DFT results

InAl4AsSb4 (R3m) | PBEsol | harmonic average of the effective mass of holes over crystal directions 0.134 mₑ